DFT results

Ca-Pd-Au-Sn compound Ca2Pd3AuSn4 (No. 115) by r²SCAN → imaginary part of the dielectric constant due to interband transitions at 3 eV 5.3, imaginary part of the dielectric constant due to interband transitions at 5 eV 6.7
L12 Ni3Pd by r²SCAN → imaginary part of the dielectric constant due to interband transitions at 0.5 eV 42, imaginary part of the dielectric constant due to interband transitions at 0.75 eV 33, imaginary part of the dielectric constant due to interband transitions at 1 eV 31, imaginary part of the dielectric constant due to interband transitions at 1.25 eV 35, imaginary part of the dielectric constant due to interband transitions at 1.5 eV 31, imaginary part of the dielectric constant due to interband transitions at 2 eV 21
Pd5P (C2/m) by r²SCAN → imaginary part of the dielectric constant due to interband transitions at 3 eV 10, imaginary part of the dielectric constant due to interband transitions at 5 eV 6.4
Sr-Pt-Au compound SrPt6Au6 (No. 71) by r²SCAN → imaginary part of the dielectric constant due to interband transitions at 0.5 eV 103, imaginary part of the dielectric constant due to interband transitions at 0.75 eV 51, imaginary part of the dielectric constant due to interband transitions at 1 eV 31, imaginary part of the dielectric constant due to interband transitions at 1.25 eV 34, imaginary part of the dielectric constant due to interband transitions at 1.5 eV 24, imaginary part of the dielectric constant due to interband transitions at 2 eV 16
Y-Ru compound YRu (No. 194) by r²SCAN → imaginary part of the dielectric constant due to interband transitions at 3 eV 19, imaginary part of the dielectric constant due to interband transitions at 5 eV 6.9
YGeSb (Cmcm) by r²SCAN → imaginary part of the dielectric constant due to interband transitions at 0.5 eV 44, imaginary part of the dielectric constant due to interband transitions at 0.75 eV 39, imaginary part of the dielectric constant due to interband transitions at 1 eV 32, imaginary part of the dielectric constant due to interband transitions at 1.25 eV 23, imaginary part of the dielectric constant due to interband transitions at 1.5 eV 17, imaginary part of the dielectric constant due to interband transitions at 2 eV 14
Ni-Pt-Cu-Al compound NiPtCuAl (No. 216) by r²SCAN → imaginary part of the dielectric constant due to interband transitions at 3 eV 9.0, imaginary part of the dielectric constant due to interband transitions at 5 eV 5.7
palladium indium telluride (Pd9In2Te) (No. 123) by r²SCAN → imaginary part of the dielectric constant due to interband transitions at 0.5 eV 58, imaginary part of the dielectric constant due to interband transitions at 0.75 eV 49, imaginary part of the dielectric constant due to interband transitions at 1 eV 49, imaginary part of the dielectric constant due to interband transitions at 1.25 eV 45, imaginary part of the dielectric constant due to interband transitions at 1.5 eV 36, imaginary part of the dielectric constant due to interband transitions at 2 eV 27
thallium vanadium fluoride (TlVF2) (No. 166) by r²SCAN+U+rVV10 → imaginary part of the dielectric constant due to interband transitions at 3 eV 1.8, imaginary part of the dielectric constant due to interband transitions at 5 eV 1.0
niobium disulphide (No. 166) by r²SCAN+rVV10 → imaginary part of the dielectric constant due to interband transitions at 0.5 eV 2.1, imaginary part of the dielectric constant due to interband transitions at 0.75 eV 7.0, imaginary part of the dielectric constant due to interband transitions at 1 eV 11, imaginary part of the dielectric constant due to interband transitions at 1.25 eV 9.6, imaginary part of the dielectric constant due to interband transitions at 1.5 eV 9.1, imaginary part of the dielectric constant due to interband transitions at 2 eV 4.5
yttrium nickel arsenide (Y2NiAs) (No. 38) by r²SCAN → imaginary part of the dielectric constant due to interband transitions at 3 eV 8.8, imaginary part of the dielectric constant due to interband transitions at 5 eV 9.0
dimolybdenum nitride (No. 60) by r²SCAN → imaginary part of the dielectric constant due to interband transitions at 0.5 eV 108, imaginary part of the dielectric constant due to interband transitions at 0.75 eV 75, imaginary part of the dielectric constant due to interband transitions at 1 eV 51, imaginary part of the dielectric constant due to interband transitions at 1.25 eV 41, imaginary part of the dielectric constant due to interband transitions at 1.5 eV 36, imaginary part of the dielectric constant due to interband transitions at 2 eV 27